Calculated properties

Crystal, Case, Functional, Remark, Reaction energy for separately adsorbed reactants and products [eV]
N2O* → NO* + N* on Ir(111) precovered with 7.8 CO/nm², surface cell area 1.03 nm², optB88-vdW//rev-vdW-DF2, "not checked against measurements; the layer rearranges into a higher form than its reference, and a lower one may exist", -0.83